Q: What does r2SCAN give for Al5Mn2V (I4/mmm)?
A: The volume is 14.0 Å³ per atom.

Q: What does r2SCAN give for Ca3Zn2Sn (Cmmm)?
A: The volume is 25.8 Å³ per atom.

Task: estimate the r2SCAN result for MoPd4Pt (P2/m).
Answer: states at the Fermi level per eV per atom of its element (Mo 4d) 1.48, states at the Fermi level per eV per atom of its element (Pd 4d) 0.62 and states at the Fermi level per eV per atom of its element (Pt 5d) 0.64

Task: estimate the r2SCAN result for FeCrLaC2 (I-4m2).
Answer: field gradient Vzz (La) -17.7 ×10²¹ V/m², field gradient's asymmetry (La) 0.00, quadrupole coupling size (La) 88.2 MHz, highest NQR line (La) 18.9 MHz, field gradient Vzz (Cr) 4.91 ×10²¹ V/m² and field gradient's asymmetry (Cr) 0.00

Q: What does r2SCAN+rVV10 give for Ag4Ge2Te5 (R-3m)?
A: The states at the Fermi level per eV per atom of its element (Ag 4d) is 0.17, the states at the Fermi level per eV per atom of its element (Ge 4s) is 0.15, the states at the Fermi level per eV per atom of its element (Ge 4p) is 0.077, the states at the Fermi level per eV per atom of its element (Te 5s) is 0.005 and the states at the Fermi level per eV per atom of its element (Te 5p) is 0.69.

Task: estimate the r2SCAN result for TaMn2FeC (P4/mmm).
Answer: mean Bader basin volume (Ta) 14.3 Å³, mean Bader basin volume (Mn) 11.0 Å³, mean Bader basin volume (Fe) 11.1 Å³ and mean Bader basin volume (C) 8.6 Å³

Q: What does r2SCAN give for Sc2Ba2O5 (Pbam)?
A: The formation energy is -3.42 eV per atom.

Q: What does r2SCAN give for beta-NbH?
A: The quadrupole coupling size (H) is 0.029 MHz and the highest NQR line (H) is 0.023 MHz.

Q: What does r2SCAN+rVV10 give for RbKGeSe2S (C2/m)?
A: The energy above hull is 0.0 meV/atom, the cohesive energy is 3.44 eV/atom and the density is 3.45 g/cm³.

Task: estimate the r2SCAN result for PdSrAsO6 (P312).
Answer: formation energy -1.45 eV per atom

Task: estimate the r2SCAN result for calcite-type ScBO3 (R-3c).
Answer: electron effective mass 1.60 electron masses

Task: estimate the r2SCAN result for Ga2InCo (Cmcm).
Answer: elastic constant (C11) 110 GPa, elastic constant (C12) 86.6 GPa, elastic constant (C13) 92.1 GPa, elastic constant (C22) 200 GPa, elastic constant (C23) 42.1 GPa and elastic constant (C33) 172 GPa

Task: estimate the r2SCAN result for Ca3Ag8 (Im-3m) (remark: metallic, and in good metals electrons carry most of the heat).
Answer: bulk over shear modulus 2.76, longitudinal sound speed 3.53 km/s, transverse sound speed 1.74 km/s, mean sound speed 1.96 km/s, Debye temperature 207 K and minimum lattice thermal conductivity 0.49 W/(m K)

Task: estimate the r2SCAN+rVV10 result for AuAg2LiBr6 (P1).
Answer: electrons per atom (filled shells, Ag 4d) 9.9, band centre from the valence band top (filled shells, Ag 4d) -2.55 eV, electrons per atom (filled shells, Au 5d) 9.3, band centre from the valence band top (filled shells, Au 5d) -4.40 eV, electrons per atom (filled shells, Br 4p) 5.4 and band centre from the valence band top (filled shells, Br 4p) -2.65 eV

Task: estimate the r2SCAN result for Mn2TiTe4 (C2/m).
Answer: bulk modulus 50 GPa

Q: What does r2SCAN with spin–orbit coupling give for FeSeS (Pmn21)?
A: The valence spin splitting is 5 meV and the conduction spin splitting is 0.00 meV.

Task: estimate the r2SCAN result for PtAu4 (Cmmm).
Answer: absorption of a small sphere in water (400 to 700 nm) 22 μm²/μm³ and absorption of a small sphere in water (700 to 1350 nm) 4.8 μm²/μm³

Task: estimate the r2SCAN result for Ru2AlGe (P4/mmm).
Answer: interband ε2 (0.5 eV) 21, interband ε2 (0.75 eV) 6.0, interband ε2 (1 eV) 3.1, interband ε2 (1.25 eV) 2.0, interband ε2 (1.5 eV) 2.2 and interband ε2 (2 eV) 6.9

Task: estimate the r2SCAN result for Ga2Pd4FeMn (P4/mmm).
Answer: mean Bader basin volume (Mn) 10.8 Å³, mean Bader basin volume (Fe) 10.8 Å³, mean Bader basin volume (Pd) 17.1 Å³ and mean Bader basin volume (Ga) 12.5 Å³

Task: estimate the r2SCAN result for MgBa3Ge2O8 (P-3m1).
Answer: distance to the next valence band 0.02 eV

Task: estimate the r2SCAN result for ZnEu (Pm-3m).
Answer: states at the Fermi level 0.72 per eV per atom

Task: estimate the r2SCAN result for La5Cu4P4O4Cl2 (I4/mmm).
Answer: states at the Fermi level per eV per atom of its element (La 5d) 0.080, states at the Fermi level per eV per atom of its element (La 4f) 0.049, states at the Fermi level per eV per atom of its element (Cu 3d) 0.23, states at the Fermi level per eV per atom of its element (P 3p) 0.52, states at the Fermi level per eV per atom of its element (O 2p) 0.024 and states at the Fermi level per eV per atom of its element (Cl 3p) 0.002

Task: estimate the r2SCAN result for AuMg2BaGe (I4mm) (remark: metallic, and in good metals electrons carry most of the heat).
Answer: bulk over shear modulus 1.78, longitudinal sound speed 3.85 km/s, transverse sound speed 2.18 km/s, mean sound speed 2.43 km/s, Debye temperature 248 K and minimum lattice thermal conductivity 0.54 W/(m K)

Q: What does r2SCAN give for Ga7RhSr2 (P-4m2)?
A: The electrons per atom (filled shells, Rh 4d) is 8.5, the band centre from the Fermi level (filled shells, Rh 4d) is -2.02 eV, the electrons per atom (filled shells, Ga 4s) is 1.1, the band centre from the Fermi level (filled shells, Ga 4s) is -6.67 eV, the electrons per atom (filled shells, Ga 4p) is 2.3 and the band centre from the Fermi level (filled shells, Ga 4p) is -3.25 eV.